DFT results

| formula | symmetry | system | functional | remark | result |
|---|---|---|---|---|---|
| Cu2MnSiS4 | Pmn21 | neutral Mn vacancy, 32-atom cell, from the pure elements | DFT-HSE06 | doubtful: it includes the strain energy of another functional's geometry | E_form 3.93 eV |
| chalcopyrite MgGeAs2 | - | point defect Ni_Ge, substitution level 1/8 | DFT-HSE06 | - | calculated largest spacing between adjacent energy levels near the Fermi level 0.709 eV; calculated energy separation between the highest filled and lowest empty states 0.000 eV |
| CaCuAl | - | (100) thin film, thickness: approx. 14 Å, indexing: ordered cell, substitution: Pt for outermost Cu | DFT-HSE06 | - | E_vac − EF 4.04 eV |
| Lu4S5O3 | Cm | - | DFT-PBEsol | - | mean electronic dielectric constant ε∞ 6.131; orientationally averaged refractive index in the long-wavelength limit 2.476 |
| Pd4NiIn5 | P4/mmm | (110) surface, slab thickness = 9.0 Å | DFT-r2SCAN | - | surface energy σ 0.89 J m-2 |
| Ta2Mo3 | P4/mmm | (101) surface, slab thickness = 12.5 Å | DFT-PBEsol | - | E_vac − EF 3.77 eV |
| Hf4SSe4Te3 | P1 | neutral Se vacancy (site 2 of 4), 24-atom cell, from the pure elements | rVV10 | doubtful: it relaxed to a cell whose proportions differ from the given one's by over 8% | E_form 3.77 eV |
| SrMnTeO6 | P312 | - | GW (G₀W₀@r2SCAN) | - | calculated largest spacing between adjacent energy levels near the Fermi level 4.147 eV; calculated energy separation between the highest filled and lowest empty states 4.147 eV |
| TiGeO4 | I41/a | - | DFT-HSE06 | - | VRH shear modulus G 48.54 GPa; Hill-averaged Young's modulus 135.1 GPa; second-order elastic constant C11 497.5 GPa; second-order elastic constant C12 194.4 GPa; second-order elastic constant C13 123.4 GPa; second-order elastic constant C33 204.3 GPa |
| MgRh4ZnGa2 | P4/mmm | - | DFT-PBEsol | - | N(E) within ~0.4 eV of EF 0.311 states/eV per atom |
| GeSnO4 | P21/c | - | WC | - | direction-averaged hole mass mh (harmonic mean) 1.491 m_e |
| Cu2ZnSiO4 | C2/m | (010) surface, slab thickness = 7.0 Å | DFT-PBEsol | - | ionization energy 4.89 eV |
| Ga2Al4N3P3 | P3m1 | - | DFT-r2SCAN | - | unit-cell edge length a 3.500 Å; c lattice constant 17.13 Å |
| HfZr2N | Immm | - | DFT-PBEsol | - | N(E) within ~0.4 eV of EF 0.595 states/eV per atom |
| MgScPt | Pnma | (001) surface, slab thickness = 4.1 Å | v2-sregTM | - | E_vac − EF 2.97 eV |
| HfTa2Nb2C5 | R-3m | - | HSE12s | - | N(E) within ~0.4 eV of EF 0.241 states/eV per atom |